Simulation summary

Q: What does r²SCAN give for LaNiAg (space group Cmcm)?
A: The plasma energy is 3.9 eV, the root mean square Fermi speed is 0.42 ×10⁶ m/s, the states of both spins at Fermi level is 0.73 per eV per atom, the electron phonon coupling lambda is 0.52, the transport electron phonon coupling is 0.51 and the phonon energy below which half of the transport coupling lies is 11 meV.

Task: estimate the r²SCAN result for NiTa4P (space group P4/mcc, no. 124).
Answer: plasma energy 3.2 eV, root mean square Fermi speed 0.31 ×10⁶ m/s, states of both spins at Fermi level 0.63 per eV per atom, electron phonon coupling lambda 0.49, transport electron phonon coupling 0.54 and phonon energy below which half of the transport coupling lies 15 meV